First-principles data

[transition-state theory on HSE06-D3(BJ)//r2SCAN+rVV10] a-HfO2 (6.7 OH/nm²), reaction O-H* + Hf(NMe2)4 → O-Hf(NMe2)3* + HNMe2 (Hf(NMe2)4 = tetrakis(dimethylamido)hafnium) at a full inhibitor layer of 1-octanethiol (bound by OctSH + OH* → C8H17S* + H2O; 4.2 per nm²), surface cell area 1.19 nm², p = 10 Pa (remark: not checked against measurements; from a constrained structure, not a true saddle; one patch of a glass that a learned potential made; the final products' energy is unknown; with estimated vibrations): log10 of the net rate per site in s⁻¹, ignoring competing reactions (150 °C) = -56.4, log10 of the net rate per site in s⁻¹, ignoring competing reactions (250 °C) = -46.7, log10 of the net rate per site in s⁻¹, ignoring competing reactions (350 °C) = -40.0
[transition-state theory on optB88-vdW//r2SCAN+rVV10] native oxide of Co metal (wurtzite CoO(0001) model, 5.7 bridging OH groups per nm²), reaction Ru(tmm)(CO)3 → Ru(tmm)(CO)2* + CO (Ru(tmm)(CO)3 = tricarbonyl(trimethylenemethane)ruthenium) at a full inhibitor layer of 3-hexyne (bound by hexyne + H* → C6H11*; 2.8 per nm²), surface cell area 1.40 nm², p = 10 Pa (remark: not checked against measurements; from a constrained structure, not a true saddle; the final products' energy is unknown; this method nearly closes the oxide's gap; with estimated vibrations): log10 of the net rate per site in s⁻¹, ignoring competing reactions (150 °C) = -43.8, log10 of the net rate per site in s⁻¹, ignoring competing reactions (250 °C) = -35.5, log10 of the net rate per site in s⁻¹, ignoring competing reactions (350 °C) = -29.9
[transition-state theory on rev-vdW-DF2//r2SCAN+rVV10] clean copper (100) surface, reaction Ru(EtCp)2 → C14H17Ru* + H* (by C-H scission; Ru(EtCp)2 = bis(ethylcyclopentadienyl)ruthenium) at a full inhibitor layer of (dimethylamino)trimethylsilane (bound by SiMe3(NMe2) → SiC5H14N* + ½ H2; 2.0 per nm²), less one molecule per cell,, surface cell area 1.01 nm², p = 10 Pa (remark: not checked against measurements; assumes that the H is carried off; crowded by its periodic images; with estimated vibrations): log10 of the net rate per site in s⁻¹, ignoring competing reactions (150 °C) = -3.6, log10 of the net rate per site in s⁻¹, ignoring competing reactions (250 °C) = -3.0, log10 of the net rate per site in s⁻¹, ignoring competing reactions (350 °C) = -2.6
[transition-state theory on r2SCAN+rVV10] bare TiN(100), reaction Ru(EtCp)2 → C14H17Ru* + H* (by C-H scission, on the surface's metal atoms; Ru(EtCp)2 = bis(ethylcyclopentadienyl)ruthenium) at a full inhibitor layer of diethyl disulfide (bound by Et2S2 → 2 C2H5S*; 2.8 per nm²), 1.78 nm² cell, gas at 10 Pa (remark: not checked against measurements; from a constrained structure, not a true saddle; its electronic state is in doubt; the final products' energy is unknown; with estimated vibrations): log10 of the net rate per site in s⁻¹, ignoring competing reactions (150 °C) = -25.6, log10 of the net rate per site in s⁻¹, ignoring competing reactions (250 °C) = -20.9, log10 of the net rate per site in s⁻¹, ignoring competing reactions (350 °C) = -17.6